{"compound": "a-SiO₂ (4.1 OH/nm²)", "system": "MoO2Cl2 adsorbed on a full inhibitor layer of acetic acid (bound by AcOH + OH* → C2H3O2* + H2O; 3.4 per nm²), surface cell area 1.45 nm²", "method": "r2SCAN+rVV10", "remark": "not checked against measurements; one patch of a glass that a learned potential made; the slab has a lower form", "ΔE_ads for the molecularly adsorbed state (negative = stable) [eV]": -0.81}
{"compound": "rhodium metal", "space_group": "Fm3̄m, cubic", "system": "vacancy-mediated Hf diffusion, substituting for Rh, as a complex with a vacant Rh site", "method": "RPBE on r2SCAN geometries", "remark": "the same calculation in r2SCAN missed its lab check on differences between solutes", "intrinsic diffusion activation energy (equilibrium vacancies) [eV]": 3.29, "activation energy of diffusion at a fixed vacancy concentration [eV]": 1.53}
{"compound": "β-Si₃N₄(0001) terminated with 6.0 NH₂ and 6.0 NH groups per nm²", "system": "reaction N-SiH3* + NH2 → N-SiH2* + NH3 (hydrogen abstraction by a radical; following N-H* + SiH3(NiPr2) → N-SiH3* + HNiPr2; the grafted Si is bonded to one NH of the surface), cell area 1.50 nm²", "method": "HSE06-D3(BJ)//r2SCAN+rVV10", "remark": "not checked against measurements", "intrinsic activation energy (adsorbed state to transition state) [eV]": 0.03, "E_TS relative to the separated reactants [eV]": -0.10, "reverse activation barrier E_a,r with respect to the adsorbed products [eV]": 1.06, "effective barrier with desorption included (largest climb from any state to a later one along the reaction path) [eV]": 0.20}
{"compound": "GaAs(110) (clean surface)", "system": "Mo atom (in ClMoO2; bonded to 2 O and Cl, and to As of the surface) of the adsorbed product of the step MoO2Cl2 → MoO2Cl* + Cl*, θ = 0.74 nm⁻²", "method": "r2SCAN on r2SCAN+rVV10 geometries", "remark": "the product may have lower forms", "ground-state q_Bader(Mo) [e]": 2.09}
{"compound": "gas-phase dissociative ionization e⁻ + AsH2(OMe) → AsH2 + OCH3⁺ (rearranged) + 2 e⁻", "method": "B2GP-PLYP-D3(BJ)//ωB97X-D3(BJ)", "remark": "not checked against measurements", "thermodynamic energy threshold E_thr at 0 K [eV]": 10.00}
{"compound": "polar orthorhombic (Pca21) Hf0.5Zr0.5O2 with Mg on 3.12% of the cation sites and W on 3.12% of the cation sites", "system": "stress-free, one quasi-random Hf15Zr15MgWO64 cell", "method": "HSE06", "mean static k value at fixed strain": 23.6, "ε_a at fixed strain (static, long axis)": 20.2, "κ along b (static, fixed strain)": 25.4, "static dielectric constant along the polar c axis at fixed strain": 25.4}
{"compound": "SiH₂F(a) → SiHF(a) + H(a) on the Ir(211) facet", "method": "harmonic transition-state theory on r2SCAN+rVV10//rev-vdW-DF2", "remark": "the same calculation in rev-vdW-DF2 missed its lab check on barriers; the saddle is mainly another motion than the bond's breaking", "300 °C reverse rate constant per site at unit coverages, log10(k/s⁻¹)": -1.7}
{"compound": "NEt3 adsorbed on diamond(100)-(2×1), with one H on each dimer atom", "system": "non-dissociative adsorption, θ = 0.99 nm⁻²", "method": "RPBE-D3//r2SCAN+rVV10", "remark": "not checked against measurements", "energy of adsorption, negative when adsorption is favorable [eV]": -0.45}
{"compound": "bare W(110)", "system": "reaction Hacac → acac* + H* (by O-H scission; Hacac = acetylacetone (enol)), 1.13 nm² cell, gas at 10 Pa", "method": "transition-state theory on rev-vdW-DF2//r2SCAN+rVV10", "remark": "this method missed its lab check on sticking probabilities; with estimated vibrations", "decadic logarithm of the rate coefficient in s⁻¹ for reaction out of the adsorbed state at 250 °C": 5.6}
{"compound": "aqueous [Ce(H3SiO4)(H2O)7]²⁺", "system": "dodecahedral, doublet, ligand bound by 1 O, protonated at O ×3; ligand, in any protonation state: silicate", "method": "B3LYP-D4/C-PCM with no outer waters", "internuclear distance between the most positively charged H and the O bonded to it [Å]": 0.970, "ZPE [kJ mol⁻¹]": 558.9, "coordination number of Ce": 8}
{"compound": "copper", "space_group": "Fm3̄m, cubic", "system": "pair of substitutional Al and Cl atoms on the Cu sublattice, separated by 5.10 Å in a supercell with 108 lattice sites, nominal site-to-site distance 5.05 Å, 1 host atom adjacent to both", "method": "r2SCAN", "remark": "this method missed its lab check on indium's pairs in Cu and Ag", "E_bind (> 0 attractive, < 0 repulsive) [eV]": 0.009}
{"compound": "reaction Ru(Me-amd)2(CO)* → Ru(Me-amd)2* + CO* on Al-terminated RuAl(100)", "system": "Me-amd: N,N'-dimethylacetamidinate", "method": "rev-vdW-DF2", "remark": "this method missed its lab check", "activation energy from the adsorbed reactant [eV]": 1.79}
{"compound": "indium gallium zinc oxide", "space_group": "R3m, rhombohedral", "system": "W on the In site", "method": "G0W0 from r2SCAN + r2SCAN relaxation energies", "remark": "spin-orbit coupling matters here, and is left out; less sure for a partly filled d or f shell; the host's gap may be too narrow; not converged with the cell's size; not checked against measurements", "(3+/2+) charge transition level above the VBM [eV]": 2.26}
{"compound": "free-standing (112) slab of tetragonal (P42/nmc) HfO₂ with 10 cation layers", "system": "indices based on a 3.6 × 3.6 × 5.2 Å unit cell, bare surfaces", "method": "r2SCAN on r2SCAN+rVV10 geometries", "remark": "not checked against measurements", "bulk energy of the parent phase with respect to monoclinic P21/c bulk [meV per cation]": 147.5}
{"compound": "F on O's site in amorphous Ga-Zn oxide (Ga:Zn = 1:2)", "system": "at an O site originally bonded to Zn at 1.90 Å, Zn at 1.92 Å, Zn at 1.95 Å, Zn at 2.04 Å, Fermi level at the conduction band minimum, against ½F2 and ½O2", "method": "DD-PBE0", "remark": "a learned potential made the glass; not checked against measurements; one site in one model", "E_form, charge state +1 [eV]": -0.16}
{"compound": "Mo(cyclo[CCHCHCHCHCH])(CO)3 adsorbed on Mo(110) precovered with 11.4 O per nm²", "system": "supercell area of 1.75 nm²", "method": "RPBE//rev-vdW-DF2", "remark": "the same calculation in rev-vdW-DF2 missed its lab check on clean surfaces; the layer has a lower arrangement that the search missed", "E_f (vs. Mo(s), CH₄(g), H₂O(g), H₂(g)) [eV]": 14.75, "change in adsorbate binding energy from the clean surface (positive = weakened, negative = strengthened) [eV]": 3.59}
{"compound": "Ag_2 on NH-terminated TiN(111), NH filling every site of the next N layer", "system": "putative global minimum, unreacted with the surface", "method": "r2SCAN+rVV10", "remark": "this method missed its lab check; an idealized termination", "E_b = [n E_adatom/slab − E_cluster/slab − (n − 1) E_slab]/n [eV]": 0.71, "energy cost of splitting off one atom as an isolated adatom [eV]": 1.42, "formation energy per atom relative to the bulk metal [eV]": 1.79, "E_b/n relative to isolated gas-phase atoms (positive = bound) [eV]": 1.39}
{"compound": "Si2H6 adsorbed on bare C54-TiSi2(001)", "system": "coverage 0.64 per nm², reacted: split into 2 × SiH3 (on Si and Ti), 1 Si-Si bond opened", "method": "RPBE", "remark": "not checked against measurements; the thin slab distorts; the surface is metastable, as it has a lower form; other products may be lower", "energy change on reactive adsorption of the gas-phase molecule (negative if exothermic) [eV]": -1.06}
{"compound": "clean Si₀.₇₅Ge₀.₂₅(001)-(2×1) at the in-plane lattice constant of Si (−1.0% strain)", "system": "reaction SiH4(g) → SiH3* + H* (dissociative adsorption) at the two atoms of one dimer (bare Ge and bare Ge), 2.36 nm² supercell", "method": "HSE06-D3(BJ)//r2SCAN+rVV10", "remark": "not checked against measurements; one random arrangement of the alloy", "adsorption energy prior to reaction, negative for binding [eV]": -0.51, "reaction energy ΔE, separated reactants → product [eV]": -1.66}
{"compound": "an isolated pair of neutral In and Ba atoms", "system": "lowest electronic state found, head-on collision, by centre-of-mass energy", "method": "scalar-relativistic LDA", "remark": "not checked against measurements", "distance of closest approach r_0 at E = 1000 eV [Å]": 0.736, "distance of closest approach r_0 at E = 3000 eV [Å]": 0.531}
{"compound": "amorphous In-Ga-Zn oxide (In:Ga:Zn = 1:1:4)", "system": "O atom (bonded to 1 In and 3 Zn at 1.90 to 2.33 Å), defect-free, quenched sample 3", "method": "r2SCAN with semicore states", "remark": "such values missed their lab check; a learned potential made the glass", "¹⁷O quadrupolar coupling constant C_Q [MHz]": -0.98}
{"compound": "amorphous In-Ga-Zn oxide (In:Ga:Zn = 1:1:2)", "system": "In atom (with a share of the trapped electrons; neighbours O at 2.12, 2.16, 2.19 and 2.48 Å; nearest metal Zn at 2.58 Å; 1.81 Å from the defect) at an O vacancy (charge 0; the missing O was bonded to 3 In and 1 Zn; nearest metals In at 1.8 Å, Zn at 1.8 Å, In at 2.2 Å, In at 2.9 Å and Zn at 3.7 Å)", "method": "LAK ΔSCF on r2SCAN geometries", "remark": "not checked against measurements; a learned potential made the glass", "XPS chemical shift ΔE_b of the In 3d level relative to its mean in the defect-free film [eV]": -0.12}
{"compound": "the reaction Ru(cyclo[C(CH2CH2)CHCHCHCH])* → Ru* + cyclo[C(CH2CH2)CHCHCHCH]* on Ru(10-11)", "method": "optB88-vdW//rev-vdW-DF2", "remark": "this method puts whole depositions too far uphill", "reaction energy E_rxn, non-interacting separate adsorbates [eV]": -0.07}
{"compound": "4H-silicon carbide", "system": "defect pair of a C self-interstitial and H in an interstitial position, 4H polytype, charge 0, spin 1/2, about Cs symmetry, nucleus: Si with 4 C at 1.77 to 1.89 Å, 1.77 Å from the atom with the most spin", "method": "r2SCAN on HSE06 geometries", "remark": "the isotropic part lacks core polarization", "²⁹Si isotropic hf coupling (A_xx + A_yy + A_zz)/3 [MHz]": 32.7, "²⁹Si anisotropic hyperfine parameter b (with A∥ = a + 2b) [MHz]": 0.93}